## rhombohedral Y2Ru3Cu [R-3m]
PBEsol results
enthalpy of formation: -0.25 eV/atom

## trigonal Ta4TiC2N3 [P3m1]
PBEsol results
enthalpy of formation: -0.95 eV/atom

## TiRu6P4 [P-6m2]
LAK results
enthalpy of formation: -0.65 eV/atom

## rhombohedral TaNSe [R-3m]
optPBE-vdW results
enthalpy of formation: -1.02 eV/atom

## Al4P2BiSb [P-4m2]
MS0 results
enthalpy of formation: -0.36 eV/atom

## Pb2SeS [C2/m]
r2SCAN results
enthalpy of formation: -0.68 eV/atom

## Hf4WCr [P4/mmm]
BLYP results
remark: doubtful: it includes the strain energy of another functional's geometry
enthalpy of formation: 0.12 eV/atom

## trigonal V3PtS3Se5 [P3m1]
r2SCAN results
remark: doubtful: it includes the strain energy of another functional's geometry
enthalpy of formation: -0.77 eV/atom